C₉H₂₁ClF₃N₃Si (R3c); r2SCAN+rVV10; mn* parallel to the (001) plane: 1.9 m_e; effective mass of electrons along the crystallographic c axis: 2.8 m_e